Computed values

trigonal ordered In₀.₅Ga₀.₅N (space group P3m1, trigonal), (112̄0) surface plane, t_film = 8.4 Å by HSE06@PBE => electron affinity 4.43 eV
tetragonal BiMgO₆Sb (space group P4₂nm, tetragonal) by HSE03 (remark: doubtful: it includes the strain energy of another functional's geometry) => energy of mixing from MgBi2O6 and MgSb2O6 in the P42/mnm structure 3.227 meV/atom
ferroelectric LiNbO₃ (space group R3c, rhombohedral), neutral vacant Li site (Vac_{Li}), 40-atom supercell by r2SCAN meta-GGA => mean outward shift of the defect site's first shell of neighbours 0.111 Å, largest shift of a host atom 0.142 Å
monoclinic Al₂As₃GaIn₃P₃ (space group Cm, monoclinic) by DFT (PBEsol) (remark: without LO-TO splitting) => top optical phonon 412 cm-1
BaGa4Se7 (space group Pc), neutral Se vacancy (site 4 of 7), 24-atom cell by HSE06@PBE => computed widest gap near the Fermi level 1.196 eV, computed gap between filled and empty levels 1.196 eV; vs measured: undoped BaGa4Se7 (Pc): band gap = 2.64 eV
CdMg3S2Se2 (space group Cmm2) by r2SCAN meta-GGA (remark: doubtful: it includes the strain energy of another functional's geometry) => energy of formation -1.37 eV/atom
cubic AlMnNiSi (space group F4̄3m, cubic) by DFT (PBE) => lowest optical phonon at the zone centre (negative if imaginary) 236.9 cm⁻¹
rhombohedral MgPbSeTe (space group R3m, rhombohedral), neutral vacant Se site (Vac_{Se}), 28-atom supercell by DFT (PBE) => mean outward shift of the defect site's first shell of neighbours 0.366 Å, largest shift of a host atom 0.396 Å
rhombohedral CGePb₂ (space group R3m, rhombohedral) by SevenNet-l3i5 (machine-learned potential) => energy of formation 0.98 eV/atom
monoclinic CoNiSi₄ (space group C2/m, monoclinic) by DFT-LDA (remark: doubtful: it includes the strain energy of another functional's geometry) => energy of formation -0.49 eV/atom
triclinic ordered ZnSnSb₀.₂₅P₁.₇₅ (space group P1, triclinic) by r2SCAN meta-GGA => volume 23.6 Å³/atom
orthorhombic CoGe₂Ni (space group Pmc2₁, orthorhombic), (010) surface plane, t_film = 5.9 Å by DFT-LDA => work function 4.40 eV
cubic B₁₂LaLu (space group Fm3̄m, cubic) by PET-OMAD-S (machine-learned potential) (remark: doubtful: the cell and its end members may not have kept one structure) => energy of mixing from LuB6 and LaB6 in the Pm-3m structure 1.443 meV/atom
rhombohedral BiS₄SbSn (space group R3m, rhombohedral) by rVV10 => lattice constant a 4.065 Å, lattice constant c 38.00 Å, density 5.293 g/cm³, mean distance to the nearest neighbour 2.817 Å, mean spacing of the layers 12.67 Å
PbSnS2 (space group Amm2), sheet, 1 layer by rVV10 => cleavage energy 0.53 J/m2
IrPtSi₂, (100) surface slab, thickness: approx. 7 Å, indexing: ordered cell by optB88-vdW => density of states within about 0.2 eV of the Fermi level 0.532 states/eV per atom
PtS₈Sn₂Zr, two-dimensional structure by DFT (PBEsol) => electron affinity 5.37 eV
trigonal ordered ZnSe₀.₇₅Te₀.₂₅ (space group P3m1, trigonal), Cl at the Se position (Cl_{Se}) (site 1 of 3), Cl doping level: 16.7% by r2SCAN meta-GGA (remark: doubtful: the moment doesn't fit the electron count, so bands are partly filled on this k-mesh) => net spin moment of the cell 0.714 μB, largest spin moment on one atom 0.229 μB
cubic ordered Zn₀.₅Cd₀.₅Al₂O₄ (space group F4̄3m, cubic) by DFT (PBE) => static permittivity 9.8
h-Al₂Ti, neutral interstitial C atom (Cᵢ), 36-atom supercell by DFT (PBEsol) => density of states within about 0.4 eV of the Fermi level 0.473 states/eV per atom
BiSbBr6 (space group C2), sheet, 2 layers by PBE+D3(BJ) => computed smallest direct gap 2.470 eV
monoclinic S₄Se₂Sn₂Ti (space group Cm, monoclinic) by PBE+D3(BJ) => volume 22.3 Å³/atom
cubic ordered Sn₀.₇₅Si₀.₂₅C (space group P4̄3m, cubic) by DFT (PBE) => mean electron mass 2.27 m_e
Bi2Te3 (space group R-3m), sheet, 1 layer by PBE+D3 => ionization energy 5.25 eV; vs measured: Bi2Te3 (R-3m): ionisation energy = 5.3 eV (photoemission threshold)